{"formula": "Y2LiSb4", "sg": "P-4m2", "xc": "PBEsol", "lowest zone-center optical phonon frequency (negative if imaginary) [1/cm]": 57.92, "basal-plane resistivity due to electron-phonon scattering at 300 K [μΩ·cm]": 15.68, "c-axis ρ_e-ph at 300 K [μΩ·cm]": 82.12, "e-ph coupling constant": 0.435, "electron mean free path λ (300 K) [nm]": 8.483}
{"formula": "SrMgCu2Si2", "sg": "P-3m1", "xc": "HSE06", "density of electronic states g(E) within roughly 0.2 eV on either side of the Fermi level [states/eV per atom]": 0.345, "Hill shear modulus [GPa]": 48.65, "Young's modulus (Voigt–Reuss–Hill average) [GPa]": 118.8, "single-crystal elastic constant C11 [GPa]": 166.4, "single-crystal elastic constant C12 [GPa]": 40.50, "single-crystal elastic constant C13 [GPa]": 33.32}
{"formula": "HfS", "sg": "P6_3/mmc", "case": "at the lattice parameters of TiS", "xc": "HSEsol", "remark": "without LO-TO splitting", "top zone-centre optical mode [1/cm]": 475}
{"formula": "ScZnAlO4", "sg": "R3m", "case": "uniaxial strain ∥ [0001]: -2.4%", "xc": "LDA", "strain-induced change in total energy [meV/atom]": 4.608, "stress along the uniaxial loading direction (positive for tension) [GPa]": -5.782}